First-principles data

A surface Ru atom (bonded to H and 9 Ru, and to C and Si of the adsorbate; 0.1 Å above the adsorbate-free surface's top heavy atom; one of 2 alike) beside the adsorbed product of the step SiMe3(NMe2) → SiMe3* + NMe2* on pristine Ru(0001) (surface coverage 0.99 nm⁻²) was studied in PBEsol ΔSCF on r²SCAN+rVV10 geometries (remark: its lab check passed, but had no case like this; the product may have lower forms), where its Ru 3d5/2 core-level binding energy (CLBE, Fermi-level reference, aligned to one measured peak) equals 279.77 eV and its E_B(Ru 3d5/2) − E_B(substrate Ru 3d5/2) equals -0.22 eV.
A Ru atom (in a molecule with no bond to the surface; bonded to 10 C) of intact adsorbed (2,4-dimethylpentadienyl)(ethylcyclopentadienyl)ruthenium on hydroxylated α-Al2O3(0001), with 15.3 bridging OH per nm² (coverage 0.73 per nm²) was studied in r²SCAN ΔSCF on r²SCAN+rVV10 geometries (remark: its lab check passed, but had no case like this; its calibration, in a metal, may not carry over; less sure for a transition metal in a compound), where its binding energy E_b of the ruthenium 3d5/2 level with respect to the vacuum level of the surface without adsorbates (calibrated to one measured line) equals 284.80 eV.
A surface Ru atom (bonded to 6 Al and 4 Ru, and to C and Co of the adsorbate; level with the adsorbate-free surface's top heavy atom) beside intact adsorbed dicobalt hexacarbonyl tert-butylacetylene on bare RuAl(110) (coverage 1.00 per nm²) was studied in RPBE ΔSCF on r²SCAN+rVV10 geometries (remark: its lab check passed, but had no case like this; partly dissociated, with a bond stretched by over 18%; its calibration, in a metal, may not carry over; at best metastable, as a reacted form is lower), where its Ru 3d5/2 core-level binding energy (CLBE, Fermi-level reference, aligned to one measured peak) equals 279.00 eV.
Within PBEsol ΔSCF on r²SCAN+rVV10 geometries, a Ru atom (in O2Ru; bonded to 2 O, and to Cl of the surface) of reacted RuO4 (split into ClO2Ru (with Cl from the slab, on Si) and 2 × O (on Si)) on Cl/Si(111) (1 ML, one Cl on each top Si) (surface coverage 0.87 nm⁻²) (remark: its lab check passed, but had no case like this; its calibration, in a metal, may not carry over; other products may be lower; less sure, as electrons probably drifted into a level that the hole pulls down; functionals disagree widely; less sure for a transition metal in a compound) is found to have a binding energy E_b of the ruthenium 3d5/2 level with respect to the vacuum level of the surface without adsorbates (calibrated to one measured line) of 287.25 eV.